Calculated properties

DFT (r2SCAN) gives NaAlP2O7 (P2_1/c) an electrons per atom (filled shells, Al 3p) of 0.8, a band centre from the valence band top (filled shells, Al 3p) of -5.52 eV, an electrons per atom (filled shells, P 3p) of 1.1, a band centre from the valence band top (filled shells, P 3p) of -5.50 eV, an electrons per atom (filled shells, O 2p) of 5.1 and a band centre from the valence band top (filled shells, O 2p) of -3.04 eV.
DFT (r2SCAN) gives ZrFe3Co3Ga6 (P-1) a nearest neighbours (Fe–Co) of 2.46 Å, a nearest neighbours (Co–Co) of 2.48 Å, a nearest neighbours (Co–Ga) of 2.50 Å and a nearest neighbours (Zr–Ga) of 2.85 Å.